According to PBEsol, CaSb2 [P21/m] has a ξ0 (clean limit) of 1320 nm, a product λ⟨ω²⟩ of EPC constant and mean square phonon frequency of 58 meV², a superconducting gap variation over the Fermi surface of 176 %, a London penetration depth λL in the clean limit of 49 nm and a logarithmic average phonon frequency ω_log of 8.2 meV.

At the r2SCAN level, NbS2ICl [P-1] (gap: HSE06, wavelength: 1550, thickness: 500) shows a calculated Kane parameter Ep for the transition across the lowest direct bandgap of 0.00 eV.

At the evGW0 from r2SCAN level, NaTaO3 [R-3] shows an Eg^dir (evGW₀) of 7.59 eV. Experimentally, NaTaO3 (perovskite, Pnma) has a band gap of 4.0 eV (powder, solid-state synthesis at 850 °C).

At the r2SCAN level, Cs2AuCl4 [P-1] shows a net transport spin polarization along the majority-spin direction of 0.0 %, an ωp,min over all directions of 0.04 eV, a ħω_p,max (r2SCAN) of 4.13 eV, a bulk resistivity times mean free path, ρ0λ of 89.7 10⁻¹⁶ Ω m², a (ρλ)_min (best transport axis) of 30.0 10⁻¹⁶ Ω m² and a root mean square Fermi velocity of 10.43 10⁵ m/s.

According to r2SCAN, LiTmCu2O4 [P-1] (remark: 4f moments left out) has a largest local moment of 0.65 μB, a Js of 0.00 T and an energy change from FM to the most stable non-FM ordering of -7 meV per magnetic atom.

At the r2SCAN+rVV10 level, LiRhTiO4 [Imma] shows an enthalpy of formation of -2.3 eV atom⁻¹.

At the r2SCAN+D4 level, HfSeS [P3m1] shows a density of 6.61 g cm⁻³ and an E_compound − E_competing phases of 2 meV/atom.

According to HSE06, AgAu3O6 [Pc] has a calculated bandgap of 1.6 eV.

According to PBEsol, ThIrAu [I4/mmm] has a smallest principal value of the phonon-limited resistivity tensor at room temperature of 7.06 micro-ohm cm, a resistivity anisotropy ρ_max/ρ_min of 1.68, a ρph(77 K) from Ziman's resistivity formula of 1.64 micro-ohm cm, a phonon-limited TCR at room temperature of 0.35 % per K, a Drude relaxation time at room temperature of 25.9 fs and a Drude plasma frequency ωp from PBEsol of 4.82 eV.

At the r2SCAN+rVV10 level, Re3SnAs6 [I4/mmm] shows an average volume per atom of 17 Å^3/atom.

At the r2SCAN+rVV10 level, ZnI2 [C222] shows an average volume per atom of 36 Å^3/atom.

At the r2SCAN level, potassium tetrahydridoborate [P63mc] shows a magnetic moment of 0.0 μB/atom.